Computed values

* (10-10) facet of LaCl3, reaction La(NMe2)3* → La vacancy + La(NMe2)3(g) at a top La atom (originally bonded to 8 Cl), 1.96 nm² surface cell: RPBE//r2SCAN+rVV10 (remark: not checked against measurements; a state may be metastable) etch product desorption energy 1.08 eV